crystal	space group	functional	largest atomic magnetic moment [μ_B]	μ_0M_s [T]	energetic preference for ferromagnetism over the lowest-lying alternative ordering [meV per magnetic atom]
LiRuO₃	R3c, rhombohedral	r2SCAN meta-GGA	1.27	0.00	-219